Computed values

We ran PBEsol on hexagonal ZnRbSb (space group P-6m2) and found that its harmonic mean of the directional hole effective masses is 0.117 m_0, its G<sub>VRH</sub> is 18.65 GPa, its isotropic Young's modulus in the Voigt–Reuss–Hill (VRH) scheme is 45.82 GPa, its C<sub>11</sub> is 82.85 GPa and its C<sub>12</sub> is 26.98 GPa.
We ran LDA on CaTiTeO6 (space group P312) and found that its harmonic mean of the directional hole effective masses is 5.130 m_0.
We ran PBEsol on trigonal GeHf<sub>2</sub>C<sub>3</sub> (space group P3m1) and found that its harmonic mean of the directional hole effective masses is 1.423 m_0, its G<sub>VRH</sub> is 50.70 GPa, its isotropic Young's modulus in the Voigt–Reuss–Hill (VRH) scheme is 137.4 GPa, its C<sub>11</sub> is 246.4 GPa and its C<sub>12</sub> is 107.5 GPa.
When monoclinic AgBSe<sub>2</sub> (space group Cc) is calculated with v2-sregTM, the harmonic mean of the directional hole effective masses is 0.747 m_0.
When triclinic ordered HgAs<sub>1.25</sub>P<sub>0.75</sub> (space group P1) is calculated with r2SCAN+D4 (remark: doubtful), the harmonic mean of the directional hole effective masses is 0.494 m_0.
When trigonal Zn<sub>2</sub>CaAs<sub>2</sub> (space group P-3m1) is calculated with LDA, the harmonic mean of the directional hole effective masses is 0.137 m_0.
We ran HSE06 on monoclinic CdAsP (space group C2) (remark: doubtful) and found that its harmonic mean of the directional hole effective masses is 0.662 m_0.
When CsLiTe (space group P-6m2) is calculated with PBEsol (remark: doubtful), the harmonic mean of the directional hole effective masses is 0.857 m_0.
We ran HLE17 on Bi4SeTe5 (space group C2/m) and found that its harmonic mean of the directional hole effective masses is 0.232 m_0.
We ran PBEsol on tetragonal CdLiCsS<sub>2</sub> (space group I-4m2) and found that its harmonic mean of the directional hole effective masses is 0.688 m_0, its G<sub>VRH</sub> is 16.80 GPa, its isotropic Young's modulus in the Voigt–Reuss–Hill (VRH) scheme is 41.93 GPa, its C<sub>11</sub> is 63.42 GPa and its C<sub>12</sub> is 11.32 GPa.
When trigonal IrCsS2 (space group P-3m1, trigonal) is calculated with r²SCAN, the harmonic mean of the directional hole effective masses is 0.955 m_0.
We ran PBEsol on orthorhombic Cu<sub>2</sub>SiO<sub>3</sub> (space group Cmc2<sub>1</sub>) and found that its harmonic mean of the directional hole effective masses is 1.333 m_0, its G<sub>VRH</sub> is 16.56 GPa, its isotropic Young's modulus in the Voigt–Reuss–Hill (VRH) scheme is 42.45 GPa, its Poisson's ratio (Voigt–Reuss–Hill average) is 0.282 and its longitudinal sound velocity v<sub>l</sub> (polycrystalline) is 3.549 km/s.
We ran PBEsol on Cs2Sb2SeTe3 (space group P1) (remark: doubtful: two programs disagree under PBEsol) and found that its harmonic mean of the directional hole effective masses is 2.690 m_0.
When HgAlSeI (space group P3m1) is calculated with BEEF-vdW, the harmonic mean of the directional hole effective masses is 0.783 m_0.
We ran r²SCAN on tetragonal K<sub>2</sub>GeMoN<sub>4</sub> (space group I-4) and found that its harmonic mean of the directional hole effective masses is 1.411 m_0.
We ran PBEsol on monoclinic CdLi<sub>2</sub>SiSe<sub>3</sub>Te (space group Cm) and found that its harmonic mean of the directional hole effective masses is 0.906 m_0, its G<sub>VRH</sub> is 13.68 GPa, its isotropic Young's modulus in the Voigt–Reuss–Hill (VRH) scheme is 36.35 GPa, its Poisson's ratio (Voigt–Reuss–Hill average) is 0.329 and its longitudinal sound velocity v<sub>l</sub> (polycrystalline) is 3.516 km/s.
When Ba4As2ClBr (space group P2/m) is calculated with HSE06 (remark: doubtful), the harmonic mean of the directional hole effective masses is 1.300 m_0.
When tetragonal Sn<sub>2</sub>HgMgAs<sub>4</sub> (space group I-4) is calculated with HISS+SOC, the harmonic mean of the directional hole effective masses is 0.114 m_0 and the mixing enthalpy with respect to I-42d HgSnAs<sub>2</sub> and I-42d MgSnAs<sub>2</sub> is -0.415 meV per atom.
When LiCa2NS (space group P4/mmm) is calculated with r²SCAN (remark: doubtful), the harmonic mean of the directional hole effective masses is 0.512 m_0.
When monoclinic CdAu<sub>2</sub>SiSe<sub>2</sub>Te<sub>2</sub> (space group C2) is calculated with PBEsol, the harmonic mean of the directional hole effective masses is 0.194 m_0, the G<sub>VRH</sub> is 12.13 GPa, the isotropic Young's modulus in the Voigt–Reuss–Hill (VRH) scheme is 32.40 GPa, the Poisson's ratio (Voigt–Reuss–Hill average) is 0.336 and the longitudinal sound velocity v<sub>l</sub> (polycrystalline) is 2.548 km/s.
When tetragonal Cd<sub>4</sub>BeSe<sub>5</sub> (space group I-4) is calculated with MGGAC, the harmonic mean of the directional hole effective masses is 0.388 m_0.
We ran PBEsol on orthorhombic MgBa<sub>2</sub>P<sub>2</sub> (space group Cmc2<sub>1</sub>) and found that its harmonic mean of the directional hole effective masses is 0.488 m_0, its G<sub>VRH</sub> is 24.68 GPa, its isotropic Young's modulus in the Voigt–Reuss–Hill (VRH) scheme is 61.71 GPa, its Poisson's ratio (Voigt–Reuss–Hill average) is 0.250, its longitudinal sound velocity v<sub>l</sub> (polycrystalline) is 4.266 km/s and its isotropic aggregate V<sub>S</sub> is 2.462 km/s.
When Cs2LiInF6 (space group P-3m1) is calculated with LDA (remark: doubtful), the harmonic mean of the directional hole effective masses is 3.246 m_0.
We ran SCAN on Al2CS (space group P-4m2) and found that its harmonic mean of the directional hole effective masses is 0.487 m_0.